Computed values

Formula & Case & Functional & Result \\
\hline
gaseous InMe(O2CH) & name: (formato)(methyl)indium & ωB97M-V//ωB97X-D3(BJ) & In 5s character of the added electron's orbital in the geometry-optimised anion 33 %; In 5p character of the added electron's orbital in the geometry-optimised anion 29 %; C 2p character of the added electron's orbital in the geometry-optimised anion 25 %; added-electron orbital character not attributable to occupied free-atom shells (geometry-optimized anion) 4 %; r$_{rms}$ of the extra electron's orbital in the relaxed anion 2.2 Å \\
gaseous InCl(OH) & name: chloro(hydroxo)indium & ωB97M-V//ωB97X-D3(BJ) & In 5s character of the added electron's orbital in the geometry-optimised anion 48 %; In 5p character of the added electron's orbital in the geometry-optimised anion 17 %; O 2p character of the added electron's orbital in the geometry-optimised anion 15 %; Cl 3p character of the added electron's orbital in the geometry-optimised anion 14 %; added-electron orbital character not attributable to occupied free-atom shells (geometry-optimized anion) 4 %; r$_{rms}$ of the extra electron's orbital in the relaxed anion 2.1 Å \\
gaseous InF2(OH) & name: difluoro(hydroxo)indium & ωB97M-V//ωB97X-D3(BJ) & In 5s character of the added electron's orbital in the geometry-optimised anion 46 %; In 5p character of the added electron's orbital in the geometry-optimised anion 21 %; F 2p character of the added electron's orbital in the geometry-optimised anion 13 %; O 2p character of the added electron's orbital in the geometry-optimised anion 10 %; added-electron orbital character not attributable to occupied free-atom shells (geometry-optimized anion) 8 %; r$_{rms}$ of the extra electron's orbital in the relaxed anion 1.9 Å \\
gaseous InCl2(AsH3) & name: (arsine)dichloroindium & ωB97M-V//ωB97X-D3(BJ) & In 5s character of the added electron's orbital in the geometry-optimised anion 46 %; Cl 3p character of the added electron's orbital in the geometry-optimised anion 34 %; In 5p character of the added electron's orbital in the geometry-optimised anion 14 %; added-electron orbital character not attributable to occupied free-atom shells (geometry-optimized anion) 4 %; r$_{rms}$ of the extra electron's orbital in the relaxed anion 2.2 Å \\
gaseous InMeCl & name: chloro(methyl)indium & ωB97M-V//ωB97X-D3(BJ) & In 5s character of the added electron's orbital in the geometry-optimised anion 33 %; In 5p character of the added electron's orbital in the geometry-optimised anion 25 %; C 2p character of the added electron's orbital in the geometry-optimised anion 24 %; Cl 3p character of the added electron's orbital in the geometry-optimised anion 6 %; added-electron orbital character not attributable to occupied free-atom shells (geometry-optimized anion) 5 %; r$_{rms}$ of the extra electron's orbital in the relaxed anion 2.2 Å \\
gaseous InFBr & name: bromofluoroindium & ωB97M-V//ωB97X-D3(BJ) & In 5s character of the added electron's orbital in the geometry-optimised anion 46 %; Br 4p character of the added electron's orbital in the geometry-optimised anion 29 %; In 5p character of the added electron's orbital in the geometry-optimised anion 13 %; F 2p character of the added electron's orbital in the geometry-optimised anion 8 %; added-electron orbital character not attributable to occupied free-atom shells (geometry-optimized anion) 4 %; r$_{rms}$ of the extra electron's orbital in the relaxed anion 2.2 Å \\
gaseous InCl3(OMe2) & name: trichloro(dimethyl ether)indium & ωB97M-V//ωB97X-D3(BJ) & In 5s character of the added electron's orbital in the geometry-optimised anion 43 %; Cl 3p character of the added electron's orbital in the geometry-optimised anion 35 %; In 5p character of the added electron's orbital in the geometry-optimised anion 15 %; added-electron orbital character not attributable to occupied free-atom shells (geometry-optimized anion) 5 %; r$_{rms}$ of the extra electron's orbital in the relaxed anion 2.2 Å \\
gaseous InCl2(OSiMe3) & name: dichloro(trimethylsiloxo)indium & ωB97M-V//ωB97X-D3(BJ) & In 5s character of the added electron's orbital in the geometry-optimised anion 39 %; In 5p character of the added electron's orbital in the geometry-optimised anion 26 %; Cl 3p character of the added electron's orbital in the geometry-optimised anion 22 %; O 2p character of the added electron's orbital in the geometry-optimised anion 5 %; added-electron orbital character not attributable to occupied free-atom shells (geometry-optimized anion) 6 %; r$_{rms}$ of the extra electron's orbital in the relaxed anion 2.1 Å \\